First-principles data

We ran r²SCAN+rVV10 on PtOF₂ (space group No. 12) and found that its calculated density is 8.40 g/cm³, its formation energy with respect to competing phases is 38 meV per atom and its crystal binding energy relative to isolated atoms is 3.81 eV/atom.
When Ni₂InGaO₅ (space group No. 12) is calculated with r²SCAN+U, the calculated density is 6.44 g/cm³.
We ran DFT (r2SCAN) on HoMnFeGaC (space group No. 12) and found that its calculated density is 8.10 g/cm³, its formation energy with respect to competing phases is 47 meV per atom and its DOS at the Fermi level is 0.41 per eV per atom.
When FeS (space group I-4m2) is calculated with r²SCAN+rVV10, the calculated density is 3.94 g/cm³ and the crystal binding energy relative to isolated atoms is 4.48 eV/atom. Measurements on FeS (NiAs type, P63/mmc) find a cohesive energy of 4.14 eV per atom. Measurements on FeS (phase not stated) find a density of 4.7 g/cm³ (298 K).
When Cu₂Hg₂SnO₅ (space group No. 1) is calculated with r²SCAN+rVV10, the calculated density is 9.25 g/cm³, the formation energy with respect to competing phases is 62 meV per atom, the crystal binding energy relative to isolated atoms is 3.68 eV/atom and the DOS at the Fermi level is 0.08 per eV per atom.
When ZrTiO3 (space group Ibca) is calculated with r²SCAN+U, the calculated density is 4.98 g/cm³ and the formation energy with respect to competing phases is 96 meV per atom.
When TiGeMoO₆ (space group No. 102) is calculated with r²SCAN+U, the calculated density is 5.53 g/cm³ and the formation energy with respect to competing phases is 31 meV per atom.
When CrFeNi₂ (space group No. 123) is calculated with DFT (r2SCAN), the calculated density is 8.21 g/cm³, the formation energy with respect to competing phases is 61 meV per atom, the crystal binding energy relative to isolated atoms is 4.39 eV/atom and the DOS at the Fermi level is 0.58 per eV per atom.
We ran DFT (r2SCAN) on Ni2CuSi2 (space group C2/m) and found that its calculated density is 6.68 g/cm³, its formation energy with respect to competing phases is 18 meV per atom, its crystal binding energy relative to isolated atoms is 4.87 eV/atom and its DOS at the Fermi level is 0.27 per eV per atom.
When TiSn3Sb5 (space group P4/m) is calculated with r²SCAN+rVV10, the calculated density is 7.01 g/cm³, the formation energy with respect to competing phases is 72 meV per atom, the crystal binding energy relative to isolated atoms is 3.34 eV/atom and the DOS at the Fermi level is 0.51 per eV per atom.
When Ca₂Nd₂Sn₂O (space group No. 139) is calculated with DFT (PBEsol), the calculated density is 5.39 g/cm³, the formation energy with respect to competing phases is 107 meV per atom and the DOS at the Fermi level is 0.24 per eV per atom.
When GdIn2O4 (space group P31m) is calculated with DFT (r2SCAN), the calculated density is 7.17 g/cm³, the formation energy with respect to competing phases is 64 meV per atom, the crystal binding energy relative to isolated atoms is 5.25 eV/atom and the DOS at the Fermi level is 0.05 per eV per atom.